First-principles data

r2SCAN meta-GGA gives Pd6AgAu in C2/m, no. 12 a log moment slope with log volume of 1.70 and a hydrostatic bulk modulus of 167 GPa.